Computed values

Crystal & Space group & Case & Method & Result \\
\hline
K3CeY2Se6 & C2/m & at 600 K & r2SCAN+rVV10 & median speed of the phonons responsible for heat conduction along the hardest heat-flow direction 0.97 km s⁻¹; median τ of heat-carrying phonons along the direction of lowest κ 5.0 ps \\
TmBi2O4Br & P4/mmm & at 300 K & r2SCAN & median v$_{g}$ of heat-carrying phonons along the κ$_{max}$ direction 2.0 km s⁻¹; median τ$_{ph}$ (heat carriers, highest-κ direction) 15 ps \\
monoclinic SbP$_{5}$ & Cm & at a temperature of 600 K & r2SCAN+rVV10 & median v$_{g}$ of heat-carrying phonons along the κ$_{max}$ direction 2.7 km s⁻¹; median τ$_{ph}$ (heat carriers, highest-κ direction) 3.1 ps \\
monoclinic Cr$_{3}$TlS$_{5}$ & C2/m & at a temperature of 600 K & r2SCAN & median speed of the phonons responsible for heat conduction along the hardest heat-flow direction 0.94 km s⁻¹; median τ of heat-carrying phonons along the direction of lowest κ 2.0 ps \\
orthorhombic MnSrO$_{2}$I & Cmcm & at a temperature of 300 K & r2SCAN+U & median speed of the phonons responsible for heat conduction along the hardest heat-flow direction 1.5 km s⁻¹; median τ of heat-carrying phonons along the direction of lowest κ 12 ps \\
monoclinic PtMn$_{2}$Se$_{6}$ & C2/m & at a temperature of 600 K & r2SCAN+rVV10 & median speed of the phonons responsible for heat conduction along the hardest heat-flow direction 1.1 km s⁻¹; median τ of heat-carrying phonons along the direction of lowest κ 36 ps \\
monoclinic MoHgO$_{4}$ & C2/c & at a temperature of 300 K & r2SCAN & median speed of the phonons responsible for heat conduction along the hardest heat-flow direction 1.2 km s⁻¹; median τ of heat-carrying phonons along the direction of lowest κ 12 ps \\
tetragonal Ti$_{2}$ZnLa$_{2}$O$_{8}$ & P$\bar{4}$m2 & at a temperature of 300 K & r2SCAN & median speed of the phonons responsible for heat conduction along the hardest heat-flow direction 2.2 km s⁻¹; median τ of heat-carrying phonons along the direction of lowest κ 24 ps \\
orthorhombic ZrCuTlS$_{3}$ & Cmcm & at a temperature of 300 K & r2SCAN & median v$_{g}$ of heat-carrying phonons along the κ$_{max}$ direction 2.8 km s⁻¹; median τ$_{ph}$ (heat carriers, highest-κ direction) 2.1 ps \\
monoclinic NiMgSi$_{2}$O$_{6}$ & C2/c & at a temperature of 300 K & r2SCAN+U & median v$_{g}$ of heat-carrying phonons along the κ$_{max}$ direction 3.9 km s⁻¹; median τ$_{ph}$ (heat carriers, highest-κ direction) 9.3 ps \\
orthorhombic AuAsS & Pca2$_{1}$ & at a temperature of 300 K & r2SCAN+rVV10 & median v$_{g}$ of heat-carrying phonons along the κ$_{max}$ direction 2.0 km s⁻¹; median τ$_{ph}$ (heat carriers, highest-κ direction) 48 ps \\
Na2PtO2 & Immm & at 300 K & r2SCAN & median speed of the phonons responsible for heat conduction along the hardest heat-flow direction 1.7 km s⁻¹; median τ of heat-carrying phonons along the direction of lowest κ 20 ps \\
W3MoS8 & P-6m2 & at 300 K & r2SCAN+rVV10 & median v$_{g}$ of heat-carrying phonons along the κ$_{max}$ direction 2.7 km s⁻¹; median τ$_{ph}$ (heat carriers, highest-κ direction) 81 ps \\
InSbSe & Pm & at 600 K & r2SCAN+rVV10 & median speed of the phonons responsible for heat conduction along the hardest heat-flow direction 0.79 km s⁻¹; median τ of heat-carrying phonons along the direction of lowest κ 17 ps \\
La2Hf2O5S2 & I4/mmm & at 600 K & r2SCAN & median speed of the phonons responsible for heat conduction along the hardest heat-flow direction 2.0 km s⁻¹; median τ of heat-carrying phonons along the direction of lowest κ 23 ps \\
rhombohedral SnZnSbAs & R3m & at a temperature of 300 K & r2SCAN+rVV10 & median v$_{g}$ of heat-carrying phonons along the κ$_{max}$ direction 1.5 km s⁻¹; median τ$_{ph}$ (heat carriers, highest-κ direction) 67 ps \\